Calculated properties

AgAlMg2Te4 in I-4 (wavelength: 355, thickness: 2000, diameter: 80, bias: 5, gap: HSE06, bands: semilocal) was studied in a photodiode's simulation (drift-diffusion, with HSE06's gap and AMSET on r2SCAN's bands), where its photodiode bandwidth equals 11.13 GHz, its quantum efficiency at 355 nm equals 100 %, its bandwidth-efficiency product equals 11.13 GHz and its saturation current density equals 610.4 A/cm².

Within a photodiode's simulation (drift-diffusion, with HSE06's gap and carriers and r2SCAN's spectrum), AlAs4GaGeHg in Pc is found to have a photodiode bandwidth of 59.26 GHz, a bandwidth-efficiency product of 47.54 GHz, a saturation current density of 21336.2 A/cm² and a quantum efficiency at 940 nm of 80 %.

Pb4SrTe5 in I4/mmm was studied in a photodiode's simulation (drift-diffusion, with HSE06's gap and carriers and r2SCAN+rVV10's spectrum), where its photodiode bandwidth equals 35.16 GHz, its bandwidth-efficiency product equals 35.16 GHz, its saturation current density equals 37184.0 A/cm² and its quantum efficiency at 850 nm equals 100 %.

Ge2HfN4 in R-3m (wavelength: 450, thickness: 2000, diameter: 50, bias: 3, gap: HSE06, bands: semilocal) was studied in a photodiode's simulation (drift-diffusion, with HSE06's gap and AMSET on r2SCAN's bands), where its photodiode bandwidth equals 7.34 GHz, its quantum efficiency at 450 nm equals 96 %, its bandwidth-efficiency product equals 7.03 GHz and its saturation current density equals 1259.3 A/cm².

Within a photodiode's simulation (drift-diffusion, with HSE06's gap and AMSET on r2SCAN's bands), CdCe2N2Se2 in P42/nmc is found to have a photodiode bandwidth of 0.36 GHz, a bandwidth-efficiency product of 0.32 GHz, a saturation current density of 203.2 A/cm² and a quantum efficiency at 630 nm of 90 %.

As4Mg in P21/c (wavelength: 850, thickness: 600, diameter: 5, bias: 1.2, gap: HSE06, bands: hse06) was studied in a photodiode's simulation (drift-diffusion, with HSE06's gap and carriers and r2SCAN's spectrum), where its photodiode bandwidth equals 32.43 GHz, its quantum efficiency at 850 nm equals 64 %, its bandwidth-efficiency product equals 20.67 GHz and its saturation current density equals 10492.8 A/cm².

Within a photodiode's simulation (drift-diffusion, with HSE06's gap and AMSET on r2SCAN's bands), GaGeLaO5 in P-1 is found to have a photodiode bandwidth of 7.94 GHz, a bandwidth-efficiency product of 7.94 GHz, a saturation current density of 1734.9 A/cm² and a quantum efficiency at 193 nm of 100 %.

AuCoO2 in R-3m (wavelength: 530, thickness: 600, diameter: 10, bias: 0.5, gap: HSE06, bands: semilocal) was studied in a photodiode's simulation (drift-diffusion, with HSE06's gap and AMSET on r2SCAN+U's bands), where its photodiode bandwidth equals 38.38 GHz, its quantum efficiency at 530 nm equals 100 %, its bandwidth-efficiency product equals 38.38 GHz and its saturation current density equals 3267.5 A/cm².

Within a photodiode's simulation (drift-diffusion, with HSE06's gap and AMSET on r2SCAN's bands), IrP2 in Fdd2 (wavelength: 630, thickness: 600, diameter: 10, bias: 0.5, gap: HSE06, bands: semilocal) is found to have a photodiode bandwidth of 20.89 GHz, a quantum efficiency at 630 nm of 11 % and a bandwidth-efficiency product of 2.22 GHz.

Within a photodiode's simulation (drift-diffusion, with HSE06's gap and AMSET on r2SCAN's bands), CaO in P63/mmc (wavelength: 193, thickness: 2000, diameter: 50, bias: 3, gap: HSE06, bands: semilocal) is found to have a photodiode bandwidth of 3.90 GHz, a quantum efficiency at 193 nm of 100 %, a bandwidth-efficiency product of 3.90 GHz and a saturation current density of 397.6 A/cm².

Within a photodiode's simulation (drift-diffusion from r2SCAN+rVV10 and HSE06, with an input set by hand), BaGe2N5P in P212121 (wavelength: 248, thickness: 2000, diameter: 50, bias: 3, gap: HSE06, bands: semilocal, shift: 0.44) (remark: with an input set by hand) is found to have a photodiode bandwidth of 1.18 GHz, a quantum efficiency at 248 nm of 33 %, a bandwidth-efficiency product of 0.39 GHz and a saturation current density of 288.0 A/cm².

Ga2Nd4O9 in P21/c was studied in a photodiode's simulation (drift-diffusion, with HSE06's gap and AMSET on r2SCAN's bands), where its photodiode bandwidth equals 6.34 GHz, its bandwidth-efficiency product equals 6.34 GHz, its saturation current density equals 1320.7 A/cm² and its quantum efficiency at 213 nm equals 100 %.

Within a photodiode's simulation (drift-diffusion, with HSE06's gap and AMSET on r2SCAN's bands), GaLuO7SbY in Imma (wavelength: 248, thickness: 2000, diameter: 50, bias: 3, gap: HSE06, bands: semilocal) is found to have a photodiode bandwidth of 2.92 GHz, a quantum efficiency at 248 nm of 96 %, a bandwidth-efficiency product of 2.79 GHz and a saturation current density of 742.1 A/cm².

As3Mg2Sr2 in C2/m was studied in a photodiode's simulation (drift-diffusion, with HSE06's gap and AMSET on r2SCAN's bands), where its photodiode bandwidth equals 1.31 GHz, its bandwidth-efficiency product equals 1.31 GHz, its saturation current density equals 117.8 A/cm² and its quantum efficiency at 670 nm equals 100 %.

2H-CSi in P63mc (wavelength: 193, thickness: 1000, diameter: 30, bias: 2, gap: HSE06, bands: semilocal) was studied in a photodiode's simulation (drift-diffusion, with HSE06's gap and AMSET on r2SCAN's bands), where its photodiode bandwidth equals 42.05 GHz, its quantum efficiency at 193 nm equals 100 %, its bandwidth-efficiency product equals 42.05 GHz and its saturation current density equals 6404.8 A/cm².